crystal	theory	interfacial energy γ [J/m^2]
Dy/GaP(110) metal-semiconductor junction	DFT-r2SCAN	-2.97